Simulation summary

RPBE predicts that an ordered alloy with Si on 1 of 16 W sites in W (space group Im-3m) (neutral W15Si cell of symmetry Pm-3m) has a lattice constant a_avg expressed for the parent unit cell of 3.181 Å.
RPBE gives an ordered alloy with La on 1 of 16 Cu sites in Cu (space group Fm-3m) (neutral Cu15La cell of symmetry Im-3m) a lattice constant a_avg expressed for the parent unit cell of 3.826 Å.